[r2SCAN] diffusion of the pair of substitutional Mg and a vacancy on Si sites in bulk C54 TiSi2 (remark: not checked against measurements): migration barrier = 1.10 eV
[PBEsol on r2SCAN geometries] WN [Pm-3m], migration of the scandium interstitial (remark: not checked against measurements; a structure wasn't relaxed in its final electronic state; a lower path may be missing): migration barrier (in all three dimensions) = 7.37 eV, solution energy at the highest saddle (against bulk Sc) = 4.56 eV
[RPBE on r2SCAN geometries] Ni2Si [Pnma], Na migration by the interstitial mechanism, axes b < a < c (remark: not checked against measurements; the whole cell distorts, so it may depend on the cell's size): migration barrier (along [010]) = 1.28 eV, migration barrier (in all three dimensions) = 1.73 eV, solution energy at the highest saddle (against bulk Na) = 6.21 eV
[PBEsol] diffusion of the pair of substitutional In and a vacancy on Ni sites in bulk CsCl-type NiAl (remark: not checked against measurements): migration barrier = 2.61 eV